* (0 0 1) rutile GeO2 surface [P42/mnm, No. 136], 8.7 Å film: r2SCAN+rVV10 (remark: doubtful: it includes the strain energy of another functional's geometry) surface energy γ 2.61 J/m2
* (11-20) YScAlN3 surface [P3m1, No. 156], 8.0 Å film: r²SCAN E_vac − E_VBM 3.22 eV
* Cd2SnO4 [Pbam, No. 55]: LDA (remark: doubtful: it includes the strain energy of another functional's geometry) heat of formation -1.67 eV per atom
* TaNbP2 [Cm], Si substituting for P (site 3 of 6), 1 in 18: r²SCAN a-axis length 15.20 Å, unit-cell parameter b 3.331 Å, cell parameter along the c axis 10.04 Å, average bond length at the dopant site (6 nearest neighbors) 2.566 Å, lattice volume change on a per-atom basis 0.342 %
* SnSi4C5 [I-4m2, No. 119], Si_C^0 defect (site 3 of 3), 50-atom cell, from the pure elements: PBE E_f 2.87 eV
* (1 0 0) Sn6Ge3PbSi2 surface [C2, No. 5], 13.3 Å film: PET-OMAD-S (machine-learned potential) surface energy γ 0.81 J/m2
* (1 0 0) HfTiN2 surface [P4/nmm, No. 129], 6.3 Å film: PET-OMAD-S (machine-learned potential) surface energy γ 2.85 J/m2
* W4Se5Te3 [P3m1, No. 156], Bi_Se defect (site 3 of 5), 1 in 15: optB86b-vdW calculated maximum bandgap in the neighbourhood of the Fermi energy 0.492 eV, calculated energy gap between occupied and unoccupied states 0.000 eV
* BAlN2, (11-20) film, about 9 Å thick (on the ordered crystal's own axes), with In for the outermost Al: PBEsol mean NN distance 1.615 Å, distance between the outermost atomic planes 7.885 Å, separation between a replacement atom and the closest atom in the rest of the thin film 2.088 Å
* RuCuAg [I4mm, No. 107]: PBEsol heat of formation 0.38 eV per atom
* NbMoTe4 [P-6m2, No. 187], V_Te^0 defect (next to 3 Nb), 24-atom cell, from the pure elements: SevenNet-0 (machine-learned potential) (remark: doubtful: it includes the strain energy of another functional's geometry) E_f 1.58 eV
* Pb2HfTiO6 [P4mm, No. 99], V_Hf^0 defect, 40-atom cell, from the pure elements: PBEsol (remark: doubtful) E_f 13.42 eV